Computed values

LDA gives SnHfSi2O8 [Pm] (Pm order with 44% unlike pairs) (remark: doubtful: it includes the strain energy of another functional's geometry) an E_rel (reference: Pm ordering, 22% unlike pairs) of 0.013 meV per atom.